DFT results

We ran DFT-LDA on Sr2CaRuO6 (I4/m, tetragonal) (-1.6% biaxial strain in the (001) plane) and found that its net magnetic moment μ is 0.17 μB/atom.